PBEsol run on BaSr2Sc2O6 in I4/mmm finished: formation energy = -3.15 eV/atom
rVV10 run on NbWSe2Te2 in Cm, no. 8 finished: formation energy = -0.37 eV/atom
optPBE-vdW run on IrNi6Cu2Ag3 in Immm (remark: doubtful: it includes the strain energy of another functional's geometry) finished: formation energy = 0.23 eV/atom
r²SCAN run on YTaN2O in Pnma, no. 62 finished: formation energy = -2.20 eV/atom
LDA run on Zr6CuAs2 in P-62m, no. 189 (remark: doubtful: it includes the strain energy of another functional's geometry) finished: formation energy = -0.72 eV/atom
r²SCAN run on Sn2HfSiO6 in R3, no. 146, free-standing 2D crystal, 1-layer slab (remark: doubtful: it includes the strain energy of another functional's geometry) finished: formation energy = -2.51 eV/atom
LDA run on MoRh4Pt4 in I4/mmm, no. 139 (remark: doubtful: it includes the strain energy of another functional's geometry) finished: formation energy = -0.19 eV/atom
r²SCAN run on Ba2Cu4Zn5 in C2/m finished: formation energy = -0.09 eV/atom
PBEsol run on YScTe3 in P21/m, no. 11 finished: formation energy = -1.29 eV/atom
TM run on Ca5PdAg4 in P4/mmm, no. 123 (remark: doubtful: it includes the strain energy of another functional's geometry) finished: formation energy = -0.24 eV/atom
PET-OMat-S (machine-learned potential) run on PtSbSe in P3m1, no. 156 finished: formation energy = -0.35 eV/atom
rVV10 run on As3Se4 in R-3m, no. 166 finished: formation energy = -0.03 eV/atom
r²SCAN run on LuIrSn in P-62m, no. 189 finished: formation energy = -0.90 eV/atom
PBEsol run on CuCrO4 in Cmcm finished: formation energy = -1.37 eV/atom
PET-OMat-S (machine-learned potential) run on ordered Hf0.75Ti0.25Mo2 in P-4m2, no. 115 finished: formation energy = -0.12 eV/atom
HSE06 run on Rb2KCu3P2 in R-3m, no. 166 finished: formation energy = -0.37 eV/atom